Computed values

Q: What does HSE06@PBE give for a neutral Te vacancy (next to 3 Bi and 3 Sb) in BiSbSeTe2 (P1) (30-atom cell)?
A: The computed widest gap near the Fermi level is 0.492 eV and the computed gap between filled and empty levels is 0.492 eV.

Q: What does PBE give for a neutral N interstitial in ferrite (Fe) (32-atom cell, from the pure elements)?
A: The defect formation energy is 0.3 eV.